PBEsol + Landauer transport predicts that cobalt at a Σ7 (321)[-111] symmetrical tilt grain boundary in body-centered cubic tungsten (substitutional (W replaced), solute loading 5.32 atoms per nm²) (remark: the same calculation in r2SCAN missed its lab check on pure metals' clean boundaries; the solute changed the boundary's structure; what a magnetic solute adds depends strongly on the functional; the functionals differ on the solute's moment; may not be converged; its magnetic state is unsure) has a spin-up specific resistance of 2.96 fΩ m² and a spin-down channel area-specific resistance of 2.96 fΩ m².